DD-r²SCANH with spin-orbit coupling gives TlF-II a calculated bandgap energy of 4.59 eV.